First-principles data

With HSE, we obtain for N on O's site in amorphous In-Zn oxide (In:Zn = 1:5) (at an O site originally bonded to Zn at 1.95 Å, Zn at 1.96 Å, Zn at 1.96 Å, Zn at 2.01 Å) (remark: a learned potential made the glass; not checked against measurements, and a related check on crystals missed; a single hole may be bound too weakly; one site in one model) a transition level below conduction band (+1/0) of 0.39 eV, a transition level below conduction band (0/-1) of 0.84 eV, a transition level above valence band (+1/0) of 1.59 eV and a transition level above valence band (0/-1) of 1.14 eV.
Calculations on N_O in low-density a-InGaZnO4 (5.24 g/cm³) (oxygen position formerly bound to one gallium (1.87 Å) and two indium atoms (2.11, 2.15 Å)) with HISS (remark: a learned potential made the glass; not checked against measurements, and a related check on crystals missed; one site in one model) yield a transition level below conduction band (+1/-1) of 1.56 eV and a transition level above valence band (+1/-1) of 1.88 eV.
With HSE06 (relaxed in HSE06), we obtain for oxygen interstitial defect in a-In-Ga-O, In/Ga = 1/1 (at a site where it rests at charge 0 as a peroxide ion, with O bonded to Ga at 1.89 Å, In at 2.21 Å, and O bonded to In at 2.15 Å, Ga at 2.27 Å, In at 2.37 Å) (remark: a learned potential made the glass; not checked against measurements, and a related check on crystals missed; the RPA puts such levels lower in energy; one site in one model) a transition level below conduction band (0/-2) of 0.98 eV.
Calculations on oxygen interstitial defect in a-Ga-Zn-O, Ga/Zn = 1/5 (site of a peroxide dumbbell at defect charge 0, one O lying 1.94 Å from Ga and 2.05 and 2.23 Å from two Zn, its partner 1.97 and 2.14 Å from two Zn) with HSE (remark: a learned potential made the glass; not checked against measurements, and a related check on crystals missed; a single hole may be bound too weakly; one site in one model; a lower form of another sort isn't counted) yield a transition level below conduction band (0/-1) of 0.78 eV, a transition level below conduction band (-1/-2) of 1.47 eV, a transition level above valence band (0/-1) of 1.74 eV and a transition level above valence band (-1/-2) of 1.05 eV.